First-principles data

r2SCAN predicts that Co₂IrSi (F4̄3m) has an abs. cross section per particle volume (small sphere in water, 400–700 nm) of 12 μm²/μm³ and an abs. cross section per particle volume (small sphere in water, 700–1350 nm) of 7.7 μm²/μm³.
r2SCAN gives Zr₄Ru₂Rh (R3̄m) an abs. cross section per particle volume (small sphere in water, 400–700 nm) of 13 μm²/μm³ and an abs. cross section per particle volume (small sphere in water, 700–1350 nm) of 5.2 μm²/μm³.
r2SCAN gives cubic ReO₃ an abs. cross section per particle volume (small sphere in water, 400–700 nm) of 40 μm²/μm³ and an abs. cross section per particle volume (small sphere in water, 700–1350 nm) of 4.3 μm²/μm³.
r2SCAN gives Ti₃Mn₃SiAs₂ (P6̄2m) an abs. cross section per particle volume (small sphere in water, 400–700 nm) of 15 μm²/μm³ and an abs. cross section per particle volume (small sphere in water, 700–1350 nm) of 4.4 μm²/μm³.
r2SCAN gives MgTa₄Ir₅ (P4/mmm) an abs. cross section per particle volume (small sphere in water, 400–700 nm) of 10 μm²/μm³ and an abs. cross section per particle volume (small sphere in water, 700–1350 nm) of 7.4 μm²/μm³.
r2SCAN gives ordered PdIn₀.₇₅Al₀.₂₅ (R3) an abs. cross section per particle volume (small sphere in water, 400–700 nm) of 18 μm²/μm³ and an abs. cross section per particle volume (small sphere in water, 700–1350 nm) of 5.4 μm²/μm³.
r2SCAN predicts that YNi5Ge2 (Immm) has an abs. cross section per particle volume (small sphere in water, 400–700 nm) of 22 μm²/μm³ and an abs. cross section per particle volume (small sphere in water, 700–1350 nm) of 4.3 μm²/μm³.
r2SCAN gives Ag5Au5Ga2 (C2/m) an abs. cross section per particle volume (small sphere in water, 400–700 nm) of 24 μm²/μm³ and an abs. cross section per particle volume (small sphere in water, 700–1350 nm) of 2.0 μm²/μm³.
r2SCAN gives LaY2MgAu4 (R-3m) an abs. cross section per particle volume (small sphere in water, 400–700 nm) of 27 μm²/μm³ and an abs. cross section per particle volume (small sphere in water, 700–1350 nm) of 4.1 μm²/μm³.
r²SCAN+rVV10 gives La₃GaBr₃ (Pm3̄m) an abs. cross section per particle volume (small sphere in water, 400–700 nm) of 32 μm²/μm³ and an abs. cross section per particle volume (small sphere in water, 700–1350 nm) of 10 μm²/μm³.
r2SCAN gives Ag₅In₂Sn₂ (P1̄) an abs. cross section per particle volume (small sphere in water, 400–700 nm) of 8.8 μm²/μm³ and an abs. cross section per particle volume (small sphere in water, 700–1350 nm) of 2.2 μm²/μm³.
r2SCAN predicts that ScMgZn10 (Pmmm) has an abs. cross section per particle volume (small sphere in water, 400–700 nm) of 9.8 μm²/μm³ and an abs. cross section per particle volume (small sphere in water, 700–1350 nm) of 4.4 μm²/μm³.
r2SCAN gives V₄CrRu₃ (Pmmm) an abs. cross section per particle volume (small sphere in water, 400–700 nm) of 6.7 μm²/μm³ and an abs. cross section per particle volume (small sphere in water, 700–1350 nm) of 3.9 μm²/μm³.
r2SCAN gives Li₂AuGa (F4̄3m) an abs. cross section per particle volume (small sphere in water, 400–700 nm) of 57 μm²/μm³ and an abs. cross section per particle volume (small sphere in water, 700–1350 nm) of 1.5 μm²/μm³.
r²SCAN+rVV10 gives LaSnSb (Cmcm) an abs. cross section per particle volume (small sphere in water, 400–700 nm) of 17 μm²/μm³ and an abs. cross section per particle volume (small sphere in water, 700–1350 nm) of 5.3 μm²/μm³.
r2SCAN gives Sr₂Zn₃In₆ (P6̄2m) an abs. cross section per particle volume (small sphere in water, 400–700 nm) of 9.8 μm²/μm³ and an abs. cross section per particle volume (small sphere in water, 700–1350 nm) of 3.6 μm²/μm³.